LiBeF3 [R-3c] was studied in r²SCAN, where its volume equals 9 Å³/atom.
Within r2SCAN+rVV10, PtRb2C4 [P-3m1, trigonal] is found to have a calculated band gap of 1.3 eV.
Within r²SCAN, OsIrO4 [Cmmm, orthorhombic] is found to have a volume of 11 Å³/atom.
Within r²SCAN, Rh2RuCeB [P4/mmm, tetragonal] is found to have a density of 10.28 g/cm³, an energy above competing phases of 15 meV/atom, a cohesive energy of 6.13 eV/atom and a states at Fermi level of 0.64 per eV per atom.
CaW2O7 [Cmc21] was studied in HSE, where its calculated band gap equals 3.1 eV.
Within r2SCAN+rVV10, HgCs4Sb2 [R-3m, rhombohedral] is found to have a formation energy of -0.6 eV/atom.
Mg3TeSe2 [P3m1, trigonal] was studied in HSEsol, where its calculated band gap equals 2.4 eV.
Within r²SCAN, Mn24Na5O48 [P4/m, tetragonal] is found to have a largest atomic moment of 2.98 μB, a magnetisation of 0.00 T, a size of the spin polarisation at Fermi level of 0.0 % and a lead of parallel spins over the best other order of -32 meV per magnetic atom.